We ran PBEsol on the neutral point defect Va_Mg in triclinic Mg2Pt3Pd8 (P-1) (26-atom cell, from the pure elements) and found that its defect formation energy is 3.5 eV.
We ran r2SCAN+D3(BJ)-ATM on a neutral As-on-P antisite (site 2 of 2) in In5NP2As2 (Cm) (30-atom cell, from the pure elements) (remark: doubtful: it includes the strain energy of another functional's geometry) and found that its defect formation energy is 0.0 eV.
We ran r2SCAN on the neutral point defect Sn_S (site 3 of 3) in monoclinic Sn4S3Se4Te (Pm) (24-atom cell, from the pure elements) (remark: doubtful: it includes the strain energy of another functional's geometry) and found that its defect formation energy is 1.8 eV.
When the neutral point defect Va_Al (13-fold site) in cubic Ti6Ru7Al16 (Fm-3m) (29-atom cell, from the pure elements) is calculated with r2SCAN, the defect formation energy is 2.7 eV.
When the neutral point defect Ru_Sc (site 3 of 3) in orthorhombic Sc5TiRu6 (Cmmm) (36-atom cell, from the pure elements) is calculated with MACE-MPA-0 (machine-learned potential), the defect formation energy is 1.7 eV.
When the neutral point defect Ga_Ca in tetragonal CaPt2Ga2 (P4/nmm) (30-atom cell, from the pure elements) is calculated with HSE06 (remark: doubtful: it includes the strain energy of another functional's geometry), the defect formation energy is 2.3 eV.
When the neutral point defect Au_Ge (site 1 of 2) in tetragonal Y8AuGe5 (I-4) (28-atom cell, from the pure elements) is calculated with MACE-MPA-0 (machine-learned potential), the defect formation energy is 0.7 eV.
When the neutral point defect Va_Zn (site 2 of 5) in monoclinic CdZn5O6 (Cm) (24-atom cell, from the pure elements) is calculated with r2SCAN+rVV10, the defect formation energy is 5.9 eV.
When the neutral point defect Au_i in tetragonal Y4AuAg3 (P4/mmm) (32-atom cell, from the pure elements) is calculated with r2SCAN (remark: doubtful), the defect formation energy is 0.8 eV.
We ran PBEsol on a neutral Au-on-Cr antisite in CrAu2 (I4/mmm) (24-atom cell, Au-rich) and found that its defect formation energy is 0.3 eV.
We ran r2SCAN on a neutral Zn-on-Li antisite in RbLiZnSe2 (I-4m2) (25-atom cell, from the pure elements) and found that its defect formation energy is 3.1 eV.
When the neutral point defect Te_Zn (site 2 of 3) in rhombohedral Cd4Zn3S5Te2 (R3m) (42-atom cell, from the pure elements) is calculated with r2SCAN+D4, the defect formation energy is 2.8 eV.
When the neutral point defect Va_Rh in tetragonal Mg5RhAg (P4/mmm) (28-atom cell, from the pure elements) is calculated with mBEEF (remark: doubtful: it includes the strain energy of another functional's geometry), the defect formation energy is 2.2 eV.
We ran SevenNet-l3i5 (machine-learned potential) on the neutral point defect Va_H in tetragonal CeRuSiH (P4/nmm) (32-atom cell, from the pure elements) and found that its defect formation energy is 0.9 eV.
We ran PBEsol on the neutral point defect Va_Pd (site 5 of 5) in tetragonal Pd12AuIn3 (P4/mmm) (32-atom cell, from the pure elements) and found that its defect formation energy is 1.2 eV.
When the neutral point defect Va_Al (site 2 of 2) in monoclinic CaAg6Al6 (C2/m) (26-atom cell, from the pure elements) is calculated with HSE06 (remark: doubtful: it includes the strain energy of another functional's geometry), the defect formation energy is 0.5 eV.
When a neutral Ge vacancy (next to 1 C) in Sn2Ge3C (Cm) (30-atom cell, from the pure elements) is calculated with r2SCAN, the defect formation energy is 0.6 eV.
When a neutral P-on-N antisite (site 5 of 5) in Ga5AlN5P (Cm) (36-atom cell, from the pure elements) is calculated with PBEsol, the defect formation energy is 2.2 eV.
When a neutral V interstitial in MgInVCl6 (P312) (27-atom cell, from the pure elements) is calculated with r2SCAN (remark: doubtful: the reference from which the result counts may be unsound), the defect formation energy is -2.0 eV.
When the neutral point defect Ir_Rh (next to 2 Ir and 10 Rh) in tetragonal IrRh8 (I4/mmm) (27-atom cell, Ir-rich) is calculated with r2SCAN, the defect formation energy is -0.1 eV.
When the neutral point defect Va_Cr in cubic MgMnCr4Se8 (F-43m) (28-atom cell, from the pure elements) is calculated with PET-OMat-S (machine-learned potential), the defect formation energy is 2.4 eV.
We ran PET-OMat-S (machine-learned potential) on a neutral Sb vacancy (site 3 of 4) in a sheet of Sb4STe5 (20-atom cell, from the pure elements) and found that its defect formation energy is 2.0 eV.
When a neutral Ga vacancy (site 2 of 3) in Y2MnNi3Ga4 (P-4m2) (30-atom cell, from the pure elements) is calculated with PBEsol, the defect formation energy is 1.9 eV.
We ran MACE-MPA-0 (machine-learned potential) on the neutral point defect Va_Ga (next to 4 Ga and 7 Ti) in monoclinic Ti3CuGa3 (C2/m) (42-atom cell, from the pure elements) and found that its defect formation energy is 2.1 eV.